Calculated properties

When CH2CHCHC on the (10-11) surface of ruthenium is calculated with r²SCAN+rVV10//rev-vdW-DF2 (remark: the same calculation in rev-vdW-DF2 missed its lab check), the formation energy (against CH4(g) and H2(g)) is 2.61 eV.